pair of neutral Mg and La atoms in vacuum, lowest electronic state found, relative to the separate atoms by scalar-relativistic MP2 (remark: not checked against measurements) → pair interaction energy at an interatomic distance of 0.25 Å 7194.0 eV, pair interaction energy at an interatomic distance of 0.3 Å 4785.7 eV, pair interaction energy at an interatomic distance of 0.35 Å 3289.3 eV, pair interaction energy at an interatomic distance of 0.4 Å 2307.6 eV, pair interaction energy at an interatomic distance of 0.45 Å 1664.9 eV, pair interaction energy at an interatomic distance of 0.5 Å 1238.0 eV
LiCu2Si (space group No. 225) by RPBE + Boltzmann transport with electron-phonon scattering (remark: the same calculation in r2SCAN missed its lab check) → intrinsic (phonon-limited) resistivity ρ at 295 K 5.95 uOhm cm, electron mean free path at 295 K, ρλ/ρph 15.8 nm
Si4O5N2 with an amorphous structure, reaction Si-N + HF → Si-F + H-N of one molecule with one Si-N bond, at one 1.71 Å bond picked as typical, with the attacked Si bonded to 1 O and 3 N, and the leaving N to 3 Si at angles of 113° and 119° to the bond by r²SCAN+rVV10 (remark: a learned potential made the glass; the attacked bond doesn't fully break) → zero-point energy correction to the transition-state energy relative to the free gas and the empty glass -0.01 eV, zero-point energy correction to the reaction energy (relative to the free gas and the empty glass) 0.13 eV
gas-phase reaction SeCl(NCO) → SeCl + NCO by PBE0-D3(BJ) (remark: not checked against measurements) → enthalpy of bond dissociation at 298 K 244.8 kJ/mol, reaction entropy at 298 K and 1 bar 131 J/(mol K)
clean (110) surface of NiAl, surface Al atom (bonded to 6 Ni and 4 Al, and to Cl of the adsorbate; 0.1 Å above the adsorbate-free surface's top heavy atom; one of 2 alike) beside intact adsorbed BCl3, coverage 1.08 per nm² by PBEsol ΔSCF on r²SCAN+rVV10 geometries (remark: its lab check passed, but had no case like this; its calibration, in a metal, may not carry over) → Al 2p3/2 BE (vs. EF, one-point calibration to experiment) 72.91 eV
uncovered (0001) face of ruthenium, Hf atom (bonded to 4 Br, and to 4 Ru of the surface) of intact adsorbed HfBr4, coverage 0.99 per nm² by RPBE ΔSCF on r²SCAN+rVV10 geometries (remark: not checked against measurements; less sure for a transition metal in a compound) → Hf 4f7/2 CLS relative to Hf coordinated to 4 Br in an isolated HfBr4 molecule, with the pre-adsorption surface work function added -3.42 eV
glassy InGaZnO4, Ga atom (bonded to 4 O at 1.80 to 1.88 Å), defect-free, quenched sample 8 by LAK on r²SCAN geometries (remark: such values missed their lab check; a learned potential made the glass) → ⁷¹Ga quadrupolar coupling constant C_Q -15.6 MHz
β-Si3N4(0001) with 6.0 OH and 6.0 NH per nm², H2 adsorbed on a full inhibitor layer of (dimethylamino)trimethylsilane (bound by SiMe3(NMe2) + H* → SiC3H9* + C2H7N; 2.0 per nm²), 1.50 nm² cell, gas at 10 Pa by transition-state theory on r²SCAN+rVV10 (remark: this method missed its lab check on layers' densities and losses; the slab has a lower form) → log10 of the equilibrium fractional coverage by the intact molecule at 250 °C, ignoring reactions -7.1
(111) surface of non-polar orthorhombic (Pbcn) HfO2, with water at a chemical potential of -1.5 eV from a free molecule's energy at 0 K, lowest termination found by r²SCAN+rVV10 (remark: not checked against measurements) → water coverage 4.2 H2O per nm²
the gas-phase reaction CH2C(NH2)NH2 → CHCNH2 + NH3 by r²SCAN+rVV10//PBE0-D3(BJ) (remark: not checked against measurements) → enthalpy of reaction at 298 K 180.0 kJ/mol
a 2-atom Fe cluster on graphene, unreacted with the surface by r²SCAN+rVV10 (remark: this method missed its lab check) → energy of the heaped or upright form less the flat-lying form -0.04 eV
hydroxylated (111) surface of bixbyite In2O3 with a bridging OH density of 3.4 nm⁻², band of the Mo-Cl stretch of Cl bonded to Mo (mixed with the skeletal bend at Mo bonded to Cl and three O; one mode per cell) at the reacting site after the step O-H* + MoO2Cl2 → O-MoO2Cl* + HCl, 1.8 nm² cell by r²SCAN+rVV10 (remark: not checked against measurements; the product may have lower forms) → infrared intensity I⊥ (per cell, field perpendicular to the surface plane) 68 km/mol
(101) face of alpha-cristobalite SiO2 carrying 4.9 hydroxyls per square nanometre as single silanols, O atom (bonded to O and Si of the surface) of reacted atomic O (turned into HO2 (with OH from the slab, on Si)), coverage 0.61 per nm² by r²SCAN ΔSCF on r²SCAN+rVV10 geometries (remark: its lab check passed, but had no case like this; other products may be lower; less sure, as electrons probably drifted into a level that the hole pulls down) → O 1s binding energy (referenced to the vacuum level of the adsorbate-free surface, calibrated to one measured line) 539.23 eV, O 1s binding energy shift relative to the substrate peak 1.26 eV, final-state contribution to the O 1s core-level shift relative to the substrate peak 0.04 eV
PtAl2 (space group Fm-3m), Pt vacancy by PBEsol + dilute-defect thermodynamics (remark: not checked against measurements) → low-T effective defect formation energy, E_f^eff, for the on-stoichiometry crystal 1.64 eV
Ir(211) surface step *Ir(acac)2 + *H → *Ir(acac) + *Hacac, Hacac: acetylacetone (enol), acac: acetylacetonate by harmonic transition-state theory on RPBE//rev-vdW-DF2 (remark: the path may rise further; a lower path, on which other bonds change too, may exist; the barrier may be far too high, as the path may not begin at the reactant's lowest pose; only an estimate, as no saddle converged) → log₁₀(k1/s⁻¹), forward step, per site with θ = 1 for each adsorbed reactant, T = 200 °C -13.6, log₁₀(k1/s⁻¹), forward step, per site with θ = 1 for each adsorbed reactant, T = 300 °C -9.1, log₁₀(k1/s⁻¹), forward step, per site with θ = 1 for each adsorbed reactant, T = 400 °C -5.9, log10 of the reverse rate constant in s⁻¹ at 300 °C, per site at unit coverages -9.0
amorphous In-Ga-Zn oxide (In:Ga:Zn = 1:1:4), Zn atom (bonded to 4 O; 3.08 Å from the defect) at an O vacancy (charge +2; the missing O was bonded to 2 Ga and 1 Zn; nearest metals Zn at 2.6 Å, Ga at 3.0 Å, Zn at 3.1 Å, Ga at 3.1 Å and In at 3.1 Å) by r²SCAN (remark: not checked against measurements; a learned potential made the glass; includes a lasting rearrangement of the glass; without the cell's charged background, about 0.2 eV higher per unit of positive charge; with the core hole its sign may differ) → initial-state ΔBE(Zn 1s) vs. the Zn mean in the defect-free film 0.11 eV, initial-state contribution to the Zn 1s binding energy shift, referenced to the same atom with no defect present -0.10 eV